Computed values

RbSCN [Pbcm] | r²SCAN | formation energy per atom -0.53 eV/atom [lab value: formation enthalpy = -54 kcal/mol, or -0.585 eV/atom (298 K)]
CrMn [No. 129] | r²SCAN | formation energy per atom 0.03 eV/atom
RbCrCl3 [No. 14] | r2SCAN+rVV10 | total magnetic moment per atom 0.00 μB per atom
Li4Al3H12(BH4) [No. 82] | a fit to the RPA's screening (on r2SCAN's bands) | range-separation parameter of the model dielectric function 1.10 Å⁻¹
Sm2SbN [No. 129] | r²SCAN | density 7.42 g/cm³ | decomposition energy (negative if stable) 35 meV atom⁻¹ | electronic density of states at the Fermi level N(E_F) 0.098 per eV per atom
Cs3Sr2Cl7 [No. 139] | r2SCAN0 | volume 37.9 Å3/atom
LaMn4Sn2 [No. 129] | r²SCAN | formation energy per atom -0.31 eV/atom
BiSbTe2Se [No. 166] | HSE | calculated smallest direct gap 0.44 eV